Simulation summary

Compound; System; Method; Remark; Result
clean m-ZrO2(-111); Al atom (bonded to 3 C, and to O of the surface) of intact adsorbed AlEt3, coverage 0.75 × 10¹⁴ cm⁻²; r²SCAN ΔSCF on r²SCAN+rVV10 geometries; "its lab check passed, but had no case like this; its calibration, in a metal, may not carry over"; Al 2p3/2 BE (vs. E_vac of the adsorbate-free surface, one-point calibration to experiment) 77.18 eV
a-GaZnO (Ga:Zn = 1:1); "O atom (bonded to 2 Ga and 1 Zn; 3.04 Å from the defect) at an O vacancy holding two H (charge +2; as one H on metal and a hydroxyl; the missing O was bonded to 2 Ga and 1 Zn; nearest metals Ga at 1.7 Å, Ga at 1.9 Å, Zn at 2.3 Å, Zn at 2.7 Å and Ga at 3.4 Å)"; r²SCAN; "such values missed their lab check; a learned potential made the glass; the sign means little, as η is near 1"; "electric quadrupole coupling constant C_Q of the O-17 nucleus -4.34 MHz; quadrupolar asymmetry 0.91"
rock salt AlN with Sr on 8.33% of the cation sites and Si on 8.33% of the cation sites; stress-free, one quasi-random Al40Sr4Si4N48 cell; r²SCAN; not checked against measurements; a 4.209 Å
hydroxylated m-HfO2(-111) with 2.3 terminal and 2.3 bridging OH groups per nm²; "band of the Hf-O stretch of OH bonded to two Hf (mixed with the antisymmetric W-F stretch of F bonded to Hf and W; antisymmetric Hf-O stretch of O bonded to three Hf and W; the lower in wavenumber of 2 such; one mode per cell) at the reacting site after the step O-H* + WF6 → O-WF5* + HF, cell area 1.3 nm²"; GGA-PBEsol; "such values missed their lab check in r2SCAN+rVV10; other bonds also changed, which the equation doesn't show; the product may have lower forms; less sure, as it couples to atoms that were held"; harm. freq. 434 1/cm